BaSrLaTaO6 (R3, rhombohedral) by DFT (r2SCAN) -> ΔEf -3.36 eV per atom